Simulation summary

When the etch step (*Si)SiH(OH)2 + HF(g) + H2O(g) → *SiH + H2O(g) + SiHF(OH)2(g) (HF breaking the last Si-Si back bond, with H2O as the proton's relay) on Si(111):H with one H per top Si (simulation cell with a 1.15 nm² cross-section parallel to the surface) is calculated with r²SCAN+rVV10 (remark: not checked against measurements), the co-adsorption energy of both molecules before reaction (negative if bound) is -1.13 eV, the overall reaction energy, separated reactants to separated products is -1.42 eV, the energy change from the separated reactants to the products as adsorbed, desorption not included is -1.93 eV and the ΔE_des for both gaseous products is 0.52 eV.